Simulation summary

adsorbed Ru(PF$_3$) on Ru(0001) with preadsorbed CO at 5.9 per nm², 1.02 nm² cell
functional: r2SCAN+rVV10//rev-vdW-DF2
remark: the same calculation in rev-vdW-DF2 missed its lab check on clean surfaces
formation energy relative to Ru(s), HF(g), PH$_3$(g) and H$_2$(g): -1.77 eV